Computed values

wurtzite AlP in P6₃mc, hexagonal, neutral phosphorus self-interstitial (Pᵢ), 36-atom supercell, Al-rich conditions by PBEsol => defect formation energy 3.98 eV
ZrTi2N3 in P-3m1 by SevenNet-0 (machine-learned potential) => energy of formation -1.72 eV/atom
monoclinic Mg2 Si2 Zn1(001) surface in P2/c, monoclinic, film 13.3 angstroms in thickness by r²SCAN => surface energy 0.77 J/m2
Mo(111) surface, film 7.3 angstroms in thickness by PBEsol+SOC => density of states within about 0.2 eV of the Fermi level 1.000 states/eV per atom
trigonal Li1 Sb1 Te2(101̄0) surface in P3̄m1, trigonal, film 14.8 angstroms in thickness by HSE06 => electron affinity 4.01 eV
rhombohedral Ba1 Nb1 O3 in R3̄m, rhombohedral by RPBE => density of states within about 0.4 eV of the Fermi level 0.261 states/eV per atom
Mg2SnSiN4 in I-4, neutral Si vacancy, 32-atom cell, from the pure elements by PET-OMat-S (machine-learned potential) => defect formation energy 11.32 eV
trigonal Hf1 Se8 Sn3 in P3̄m1, trigonal, sheet, N = 2 layers by HSE06@PBE => calculated smallest direct gap 0.881 eV